Computed values

* o-erbium manganite, 600 K: r²SCAN+U κ$_{lat}$ 2.8 W/m-K, lattice thermal conductivity without isotope scattering 2.8 W/m-K, lattice thermal conductivity κ$_{L}$ for 100 nm grains 2.4 W/m-K, phonon thermal diffusivity 0.79 mm²/s, isochoric heat capacity Cv 3.49 MJ/(m³ K), mode-heat-capacity-weighted average anharmonic linewidth as a percentage of frequency 4.5
* Ba3Al10GeO20 [C2/m], at 600 K: r²SCAN phononic part of the thermal conductivity for heat flow along the crystallographic a axis 3.0 W/m-K, κ$_{L}$,b 2.5 W/m-K, κ$_{ph}$ ∥ c 3.4 W/m-K